Calculated properties

| formula | system | functional | remark | result |
|---|---|---|---|---|
| CH₃CCH adsorbate on the mixed molybdenum/nitrogen termination of beta-Mo₂N(001) | - | rev-vdW-DF2 | - | zero-point energy change on adsorption 0 eV; net Bader charge on the adsorbate -0.97 e; work function change on adsorption (one adsorbate per 1.08 nm²) -0.21 eV; highest harmonic wavenumber of the adsorbate 3016 cm-1 |
| CH₂NH/Mo(321) | - | rev-vdW-DF2 | - | zero-point energy change on adsorption 0.01 eV; net Bader charge on the adsorbate -0.88 e; work function change on adsorption (one adsorbate per 1.11 nm²) -0.41 eV; highest harmonic wavenumber of the adsorbate 3342 cm-1 |
| C2H4 adsorbed on Si-terminated Mo5Si3(110) | - | rev-vdW-DF2 | - | zero-point energy change on adsorption 0.07 eV; net Bader charge on the adsorbate -1.17 e; work function change on adsorption (one adsorbate per 1.01 nm²) -0.43 eV; highest harmonic wavenumber of the adsorbate 3013 cm-1 |
| SiF₂ adspecies on the Si termination of tetragonal MoSi₂(112) | - | rev-vdW-DF2 | - | zero-point energy change on adsorption 0.06 eV; net Bader charge on the adsorbate -0.04 e; work function change on adsorption (one adsorbate per 1.24 nm²) 0.37 eV; highest harmonic wavenumber of the adsorbate 837 cm-1 |
| NO adsorbed on Co/Si-terminated CoSi(100) | - | rev-vdW-DF2 | - | zero-point energy change on adsorption 0.08 eV; net Bader charge on the adsorbate -0.29 e; work function change on adsorption (one adsorbate per 1.17 nm²) 0.02 eV; highest harmonic wavenumber of the adsorbate 1806 cm-1 |
| WBr₅/W(110) | - | rev-vdW-DF2 | some starts fell apart, so it may be short-lived | zero-point energy change on adsorption 0.01 eV; net Bader charge on the adsorbate -1.43 e; work function change on adsorption (one adsorbate per 1.14 nm²) 0.24 eV; highest harmonic wavenumber of the adsorbate 209 cm-1 |
| Si-terminated IrSi(011) slab (axes b < a < c) carrying adsorbed IrI₃ | - | rev-vdW-DF2 | - | zero-point energy change on adsorption 0.02 eV; net Bader charge on the adsorbate -0.99 e; work function change on adsorption (one adsorbate per 1.57 nm²) 0.04 eV; highest harmonic wavenumber of the adsorbate 157 cm-1 |
| TaI₅ adspecies on the Al termination of Al₃Ta(110) | - | rev-vdW-DF2 | some starts fell apart, so it may be short-lived | zero-point energy change on adsorption 0.01 eV; net Bader charge on the adsorbate -1.90 e; work function change on adsorption (one adsorbate per 1.4 nm²) 0.94 eV; highest harmonic wavenumber of the adsorbate 135 cm-1 |
| SiBr₄ adsorbed on the Si-terminated TiSi(210) surface (b < c < a) | - | rev-vdW-DF2 | - | zero-point energy change on adsorption 0.01 eV; net Bader charge on the adsorbate -0.15 e; work function change on adsorption (one adsorbate per 0.97 nm²) -0.35 eV; highest harmonic wavenumber of the adsorbate 462 cm-1 |
| HN(CH3)2 adsorbed on Si/Ti-terminated C54-TiSi2(131) (axes a < b < c) | - | rev-vdW-DF2 | - | zero-point energy change on adsorption 0.07 eV; net Bader charge on the adsorbate 0.01 e; work function change on adsorption (one adsorbate per 1.11 nm²) -0.77 eV; highest harmonic wavenumber of the adsorbate 3302 cm-1 |
| SiCl₃N(C(CH₃)(NCH(CH₃)₂))(CH(CH₃)₂)(ads) on NiSi(111) with Ni/Si surface termination | - | rev-vdW-DF2 | a lower, chelated state may have been missed | zero-point energy change on adsorption -0.04 eV; net Bader charge on the adsorbate -1.25 e; work function change on adsorption (one adsorbate per 1.54 nm²) -0.18 eV; highest harmonic wavenumber of the adsorbate 3050 cm-1 |
| Ir(acac)(CO)₂ on Ir(211) | acac: acetylacetonate | rev-vdW-DF2 | - | zero-point energy change on adsorption -0.09 eV; net Bader charge on the adsorbate -0.45 e; work function change on adsorption (one adsorbate per 1.82 nm²) -0.24 eV; highest harmonic wavenumber of the adsorbate 3050 cm-1 |
| AlH(CH3)2 adsorbed on Al-terminated θ-CuAl2(001) | - | rev-vdW-DF2 | - | zero-point energy change on adsorption 0.05 eV; net Bader charge on the adsorbate -0.36 e; work function change on adsorption (one adsorbate per 1.46 nm²) 0.03 eV; highest harmonic wavenumber of the adsorbate 3006 cm-1 |
| SiF₂I₂ adsorbed on CsCl-type RuSi(110) with Ru/Si termination | - | rev-vdW-DF2 | an adsorbed state has a lower form, perhaps behind a barrier | zero-point energy change on adsorption 0.01 eV; net Bader charge on the adsorbate 0.10 e; work function change on adsorption (one adsorbate per 0.97 nm²) -0.60 eV; highest harmonic wavenumber of the adsorbate 912 cm-1 |
| adsorbed Al(CH₃CH(CH₂)CH₃)F₂ on the Al-terminated (100) facet of RuAl | - | rev-vdW-DF2 | - | zero-point energy change on adsorption -0.01 eV; net Bader charge on the adsorbate -0.50 e; work function change on adsorption (one adsorbate per 1.07 nm²) 0.21 eV; highest harmonic wavenumber of the adsorbate 3006 cm-1 |
| Si₂H₆ adsorbed on Si-terminated MnP-type RhSi(011) (axes b < a < c) | - | rev-vdW-DF2 | some starts fell apart, so it may be short-lived | zero-point energy change on adsorption -0.02 eV; net Bader charge on the adsorbate -0.07 e; work function change on adsorption (one adsorbate per 1.58 nm²) -0.28 eV; highest harmonic wavenumber of the adsorbate 2152 cm-1 |